Simulation summary

Q: What does DFT (r2SCAN) give for a neutral Si vacancy in 4H-SiC in P63mc (site 2b at 1/3 2/3 0.25, Si-rich)?
A: The E_f (unrelaxed) is 8.38 eV and the total magnetic moment change ΔM is 0.0 μB.